formula & symmetry & system & method & formation energy [eV] \\
\hline
Ru6Al5P & Immm & neutral Al vacancy (site 1 of 3), 24-atom cell, from the pure elements & DFT (r2SCAN) & 3.65 \\